CoO(OH) in Pnnm, orthorhombic
functional: r2SCAN
net magnetization: 0.00 Bohr magnetons per atom

YZnScO4 in R3m, rhombohedral
functional: HSE06
net magnetization: 0.00 Bohr magnetons per atom

K4IrO4 in C2/m, monoclinic
functional: r2SCAN
net magnetization: 0.00 Bohr magnetons per atom

Th6PbSnC2 in Fm-3m
functional: r2SCAN
net magnetization: 0.00 Bohr magnetons per atom

HfZr2W6 in I41/amd, tetragonal
functional: r2SCAN
net magnetization: 0.00 Bohr magnetons per atom

CsHo2CuSe4 in Cmcm
functional: PBE
remark: 4f moments left out
net magnetization: 0.00 Bohr magnetons per atom

Ca3Mg3Sb4 in R-3m
functional: r2SCAN
net magnetization: 0.00 Bohr magnetons per atom

Li5Pt3 in R-3m, rhombohedral
functional: r2SCAN
net magnetization: 0.00 Bohr magnetons per atom

AgCuCl2 in R-3m, rhombohedral
functional: r2SCAN
net magnetization: 0.00 Bohr magnetons per atom

Lu2HgSe4 in P2/m, monoclinic
functional: r2SCAN+rVV10
net magnetization: 0.00 Bohr magnetons per atom

Y2Ti2O5S2 in I4/mmm, tetragonal
functional: r2SCAN+rVV10
net magnetization: 0.00 Bohr magnetons per atom

ScSbO4 in P21/c, monoclinic
functional: PBE
net magnetization: 0.00 Bohr magnetons per atom

Ca2VN3 in Cmc21, orthorhombic
functional: PBE
net magnetization: 0.00 Bohr magnetons per atom

ZrNiCu4 in F-43m, cubic
functional: r2SCAN
net magnetization: 0.00 Bohr magnetons per atom

TaWO5I in Cm, monoclinic
functional: r2SCAN
net magnetization: 0.00 Bohr magnetons per atom

PaPtSi in P-6m2, hexagonal
functional: PBE
net magnetization: 0.00 Bohr magnetons per atom

K2Ni3Te4 in R-3m
functional: r2SCAN
net magnetization: 0.00 Bohr magnetons per atom

Cs2Co2Se2Cl in I4/mmm, tetragonal
functional: r2SCAN+rVV10
remark: the magnetic order is undecided
net magnetization: 0.71 Bohr magnetons per atom

RhIrIn2 in P4/mmm, tetragonal
functional: r2SCAN
net magnetization: 0.00 Bohr magnetons per atom

La2Pt2Pb in P4/mbm, tetragonal
functional: PBE
net magnetization: 0.00 Bohr magnetons per atom

TlF in I4/m
functional: r2SCAN+rVV10
net magnetization: 0.00 Bohr magnetons per atom

BiBO3 in Cc, monoclinic
functional: r2SCAN
net magnetization: 0.00 Bohr magnetons per atom

K3Ag3As2 in R-3m, rhombohedral
functional: HSEsol
net magnetization: 0.00 Bohr magnetons per atom

K2OsO4 in I4/mmm
functional: PBE
net magnetization: 0.16 Bohr magnetons per atom

TlI7 in Pbam
functional: r2SCAN+rVV10
net magnetization: 0.00 Bohr magnetons per atom

half-Heusler NbCoSb
functional: PBE
net magnetization: 0.00 Bohr magnetons per atom

Ba4Cu3ReO12 in R-3m, rhombohedral
functional: r2SCAN
net magnetization: 0.00 Bohr magnetons per atom

TlInS2 in I-42d, tetragonal
functional: r2SCANh
net magnetization: 0.00 Bohr magnetons per atom

Tm3Pd3Ge2Si in P-62m, hexagonal
functional: PBE
remark: 4f moments left out
net magnetization: 0.00 Bohr magnetons per atom

Fr2ZrAs2 in Ibam, orthorhombic
functional: r2SCAN+rVV10
net magnetization: 0.00 Bohr magnetons per atom

Y2MnH6 in Fm-3m, cubic
functional: r2SCAN
net magnetization: 0.07 Bohr magnetons per atom

TiTa2Os2 in R-3m, rhombohedral
functional: PBE
net magnetization: 0.00 Bohr magnetons per atom